Computed values

The (110) surface of HfNH (space group F-43m) (10.4 Å film) was studied in TASK, where its CBM depth below vacuum equals 1.40 eV.